Simulation summary

intermetallic Cu2In (C2/c) by r2SCAN+SOC => V/N 14.8 A^3/atom